First-principles data

C2H5* → C2H4* + H* on Al/Ni-terminated NiAl(110) with 4.3 preadsorbed CN per nm², 0.94 nm² cell by RPBE//rev-vdW-DF2 (remark: the search may have missed a lower arrangement of the layer) -> forward activation barrier from the adsorbed reactant 0.85 eV, ETS − E(separately adsorbed products) 0.51 eV, ΔETS relative to the clean surface (gas-phase reference for both) -0.10 eV
polar orthorhombic (space group No. 29) ZrO2 with La on 6.25% of cation sites, compensating V_O on 1.56% and uncompensated V_O on 1.56% of O sites, stress-free, one quasi-random Zr30La2O62 cell, uniform polarization reversal with the polar and spacer layers swapping roles by r²SCAN+rVV10 -> cell volume per cation at the saddle point 34.57 Å³, calculated electronic band gap (at the transition state) 0.88 eV
brookite TiO2 with 1 Al for Ti and 1 Ta for Ti in 8 formula units, lowest arrangement found, stress-free, space group P1 by HSE06 on r²SCAN+rVV10 geometries (remark: not checked against measurements; the brookite cell's phonons weren't tested) -> calculated electronic band gap 3.98 eV
gas-phase ligand exchange between IrF6 and Zn(C2H5)2 to form Ir(C2H5)F5 and Zn(C2H5)F by ωB97X-D3(BJ) -> reaction entropy change ΔS at 298 K and a pressure of 1 bar 25.9 J/(mol K), change in zero-point energy on reaction 0.1 kJ mol⁻¹
SiCl4 adsorbed on amorphous Al2O3 with 7.2 F per nm², coverage 0.90 per nm², intact by rev-vdW-DF2//r²SCAN+rVV10 (remark: not checked against measurements; one small patch, and a learned potential made the glass; the surface is metastable, as it has a lower form) -> binding energy to the surface (negative if bound) -0.52 eV
a-InGaZnO4 model prepared by cooling at 270 K/ps, In atom (bonded to 6 O at 2.11 to 2.35 Å), defect-free, quenched sample 7 by LAK on r²SCAN geometries (remark: such values missed their lab check, which had only other elements; a learned potential made the glass) -> ¹¹⁵In nuclear quadrupole coupling constant (C_Q) -179 MHz
a-In-Ga-Zn-O (In:Ga:Zn = 2:1:2) containing an O_i defect, at a site where it rests at charge 0 as a peroxide ion, with O bonded to Ga at 1.93 Å, In at 2.32 Å, In at 2.50 Å, and O bonded to Ga at 1.99 Å, Zn at 2.05 Å, Fermi level at the conduction band minimum, against ½O2 by HISS (remark: a learned potential made the glass; not checked against measurements, and a related check on crystals missed; one site in one model) -> formation energy at charge 0 0.76 eV
gas-phase reaction SiCl3(CH2CH2CH3) + Si(OH)(OSiH3)3 → SiCl2(OH)(CH2CH2CH3) + SiCl(OSiH3)3, second reactant: a molecular model of a lone silanol; surface modeled: silica by ωB97M-V//ωB97X-D3(BJ) (remark: not checked against measurements) -> ΔH of reaction at 298 K -3.6 kJ mol⁻¹, molar Gibbs energy change on reaction at 100 °C and a pressure of 1 bar -4.9 kJ mol⁻¹, molar Gibbs energy change on reaction at 200 °C and a pressure of 1 bar -5.0 kJ mol⁻¹, molar Gibbs energy change on reaction at 300 °C and a pressure of 1 bar -5.1 kJ mol⁻¹, molar Gibbs energy change on reaction at 400 °C and a pressure of 1 bar -5.1 kJ mol⁻¹